Simulation summary

When tetragonal barium platinum tin silicide BaPtSn₂Si in I4mm is calculated with mBEEF, the calculated VBM–CBM gap is 0.0 eV.

When tetragonal K₂SiN₂ in I4/mmm is calculated with HSE06, the calculated VBM–CBM gap is 1.9 eV.

We ran WC on hexagonal MgPt₂ intermetallic in P6̄2m and found that its calculated VBM–CBM gap is 0.0 eV.

We ran HSE06 on trigonal cesium yttrium mercury bromide CsYHgBr₆ in P312 (at 2 GPa) and found that its calculated VBM–CBM gap is 3.1 eV.